tetragonal BaPd2Al2 (I4/mmm, tetragonal) by r2SCAN meta-GGA => worst-axis resistivity scaling figure of merit ρ0 × λ 27.1 ×10⁻¹⁶ Ω m²
tetragonal Sr2Zn4AlSn3 (P-4m2, tetragonal) by r2SCAN meta-GGA => worst-axis resistivity scaling figure of merit ρ0 × λ 107 ×10⁻¹⁶ Ω m²